Calculations on a neutral Ta antisite on the Ti site (TaTi) in rhombohedral TiTaNb2C3 (R3m) (28 atoms per supercell, pure elements as reference) with AM05 (remark: doubtful: it includes the strain energy of another functional's geometry) yield an E_f of 0.15 eV.